| Crystal | Method | Remark | Result |
|---|---|---|---|
| Se0.635Sb0.15Ge0.12Te0.095 glass | r²SCAN+D3 | a learned potential made the glass | calculated bandgap without tail states 1.45 eV |
| SnInGaOx glass (Sn:In:Ga = 80:15:5) | r²SCAN+rVV10 | a learned potential made the glass | density 6.604 g cm⁻³; Young's modulus of elasticity 127 GPa; mean coordination of the cations 5.81; average bond length 2.076 Å; formation energy per atom (E_form) -1.76 eV/atom |